Within DD-PBE0 on HSE06 geometries, Li on Al's site next to Y on Al's site in wurtzite AlN (P63mc) (charge -1, spin 1/2, about Cs symmetry, nucleus: Y with 5 N at 2.15 to 2.70 Å, part of the defect, 2.16 Å from the atom with the most spin) is found to have a Voronoi atomic spin population ρ of 0.021 electrons.
Within PBEsol (partly with r²SCAN force constants) + T-matrix and Boltzmann transport, a Cr-on-Zn substitution in zincite (zinc monoxide) (charge +2, 2 unpaired electrons, no free-carrier scattering, 1e20 defects/cm³) (remark: the same calculation in r2SCAN missed its lab check on dopants that give free carriers; leaves out scattering by the defect's spin or reorientation) is found to have a mode-averaged phonon scattering rate at 1.5 THz due solely to defect-induced mass disorder of 0.042 ns⁻¹, a mode-averaged phonon scattering rate at 2 THz due solely to defect-induced mass disorder of 0.15 ns⁻¹, a mode-averaged phonon scattering rate at 3 THz due solely to defect-induced mass disorder of 2.0 ns⁻¹ and a mode-averaged phonon scattering rate at 4 THz due solely to defect-induced mass disorder of 3.9 ns⁻¹.